Simulation summary

Compound & Space group & Case & Method & Remark & Result \\
\hline
HfZrO$_{4}$ & Pc & at 4 GPa & GGA-PBE & - & conduction-band effective mass 1.44 m_e \\
Sn$_{7}$Ge$_{3}$Si$_{6}$ & Pm & -1.5% biaxial strain in the (010) plane & PET-MAD-S 1.6 (machine-learned potential) & - & strain energy E$_{s}$ 4.416 meV per atom; average in-plane stress (tensile positive) -1.758 GPa \\
tetragonal strontium ruthenium tin oxide Sr2RuSnO6 & I4/m, no. 87 & +2.4% strain along the [100] axis, no transverse cell relaxation & GGA-PBE & not the ground state & magnetic moment 0.2 μB/atom \\
TiVO4 & Cmmm & - & GGA-PBE & - & spin polarisation near the Fermi level 99.64 %; maximum atom-resolved spin moment 0.953 μ_B \\
Na$_{3}$OCl & Pm-3m & - & PBEsol+D3(BJ) & without LO-TO splitting & top zone-centre optical mode 451 cm-1 \\
PbF4 & I4/mmm & - & GW (G₀W₀@PBE) & - & computed energy gap 3.7 eV \\
InBAl2As4 & Pm & - & PBE0 & - & computed energy gap 1.9 eV \\
W$_{3}$FeCo$_{2}$C & Fd-3m & - & GGA-PBE & - & unit-cell parameter a 11.09 angstrom \\